- Zn2VN3 in Imm2: r2SCAN meta-GGA formation energy from the elements -0.59 eV/atom
- CN4Nb2Ti3 in R-3m, rhombohedral: r2SCAN meta-GGA Allen-Dynes logarithmic average frequency ωln calculated with the r2SCAN functional 25.0 meV, London magnetic penetration depth of the defect-free crystal 43 nm, ξ_clean (r²SCAN) 20 nm, spread of SC gap Δ(k) over the FS, r2SCAN 31 %, λep⟨(ħω)²⟩ with the r²SCAN functional 1246 meV²
- SrB2O4 in Pbcn: r²SCAN+rVV10 (remark: without LO-TO splitting) highest Γ-point phonon frequency 1598 1/cm
- intermetallic Cu3Al in P6_3/mmc, hexagonal, (10-10) facet: r2SCAN meta-GGA specific surface energy 1.44 J/m²
- Ag2MgSnSe4 (silver magnesium tin selenide) in I-4, tetragonal: HSE06 hybrid DFT computed min. direct gap 1.30 eV
- Ca3Se2Te3Y2 in R3m, rhombohedral: r2SCAN meta-GGA computed energy gap 0.00 eV
- intermetallic V6CoGa in P4/mmm, tetragonal: r2SCAN meta-GGA (remark: the magnetic order is undecided) net spin moment 0.12 μB per atom
- Ir2B3 (iridium boride) in P6_3/mmc, hexagonal, (10-12) facet: r2SCAN meta-GGA specific surface energy 1.87 J/m²
- As4Ba4Ge in P-43n, cubic: HSE06 hybrid DFT computed min. direct gap 1.47 eV, density 5.02 g/cc, decomposition energy ΔEd (compound minus competing phases) -16 meV atom⁻¹; vs experiment: density = 5.04 g/cm³ (single crystal, measured density)
- intermetallic HfBe2 in P6_3/mmc, hexagonal: r2SCAN meta-GGA computed energy gap 0.00 eV
- CsDy3Se5 (cesium dysprosium selenide) in Pnma, orthorhombic, (100) facet: r²SCAN+rVV10 specific surface energy 0.59 J/m²
- MgN4P2 in I-42d, tetragonal: HSE06 hybrid DFT computed min. direct gap 4.56 eV
- Cl2Se2Zn3 in P-4m2, tetragonal: r2SCAN meta-GGA conduction-band effective mass 0.24 m_0
- BGeH4NO4 in Pna2_1, orthorhombic: HSE06 hybrid DFT computed energy gap 6.33 eV
- intermetallic Sc2Tc3Ni in R-3m, rhombohedral: r2SCAN meta-GGA formation energy from the elements -0.35 eV/atom
- AlHfMo3O8 (aluminum hafnium molybdenum oxide) in P6_3mc, hexagonal, (11-22) facet: r²SCAN+U (remark: may be polar) specific surface energy 1.70 J/m²
- NiAs-type IrSb, (10-10) facet: DFT (PBEsol) specific surface energy 1.05 J/m²
- BaB6O4N4 in C2/c: HSE06 hybrid DFT computed energy gap 5.99 eV
- AgGe2P3 in Cmc2_1, orthorhombic: r2SCAN meta-GGA formation energy from the elements 0.08 eV/atom
- Cu2ZnGaAlSe5 in P1: DD-RSH-CAM with spin-orbit coupling computed energy by which the lowest direct gap exceeds the band gap with the DD-RSH-CAM functional 0.00 eV
- Al7GeSb7SiSn2 in P3m1, trigonal: r²SCAN+rVV10 net spin moment 0.00 μB per atom
- HgBe3I8 (mercury beryllium iodide) in Cc, monoclinic: r2SCAN meta-GGA formation energy from the elements -0.57 eV/atom
- TiNbGe4 in F222, spin-orbit: if heavy: r2SCAN meta-GGA 300 K resistivity of 8-nm-wide square nanowires from r2SCAN, corrected for spin-orbit interaction where applicable 36.8 μΩ-cm
- BCuSe2 in P-4m2, tetragonal, (110) facet: r2SCAN meta-GGA specific surface energy 0.21 J/m²
- Ti7GaC8 (titanium gallium carbide) in Fm-3m, cubic: r2SCAN meta-GGA mean atomic volume 10.2 Å³ per atom
- BeCu2GeS4 in I-4, tetragonal, temperature: 300, grain: 20: Boltzmann equation in PET-MAD, on a structure that the potential relaxed and DFT didn't average lattice thermal conductivity at room temperature from the Boltzmann transport equation with a machine-learned potential 6.86 W m⁻¹ K⁻¹, BTE-calculated κ_latt in the direction of easiest heat flow at room temperature (ML interatomic potential) 6.93 W m⁻¹ K⁻¹, κL along the lowest-κ direction at room temperature (MLIP, BTE) 6.83 W m⁻¹ K⁻¹, ratio of maximum to minimum directional lattice thermal conductivity at room temperature from the Boltzmann transport equation with a machine learning interatomic potential 1.01, isotopically pure mean κL at room temperature (MLIP, BTE) 6.92 W m⁻¹ K⁻¹, mean frequency-normalised phonon linewidth at room temperature from MLIP-based Boltzmann transport 2.00 %
- BiTe (bismuth telluride) in Fm-3m, cubic: r²SCAN+rVV10 width of the energy window where the principal components of Re ε differ in sign 0.00 eV, CIELAB chroma 7, CIELAB L* 90, colour coordinate a* 7, yellowness (b*) 1, lowest principal plasma energy 10.19 eV
- CaP4 (calcium phosphide) in P2_1/c, monoclinic: r2SCAN meta-GGA K0 53 GPa
- Ga3AlSb2As2 in P-4m2, start: r²SCAN, carriers: holes: G0W0@r²SCAN, with spin-orbit coupling where it matters, at 300 K valence-band density of states mass from G₀W₀ 0.22 m_0
- Pd2S3 (palladium sulfide) in Pmmn, orthorhombic: r²SCAN+rVV10 formation energy from the elements -0.31 eV/atom
- AlBe2N3O5Si3 in Pm, monoclinic: r2SCAN meta-GGA net spin moment 0.00 μB per atom
- intermetallic Pr2CuSn4 in Pnma, orthorhombic, wavelength: 633, thickness: 10: PBEsol, from the optical spectrum plasma frequency ωp of the free electrons 3.38 eV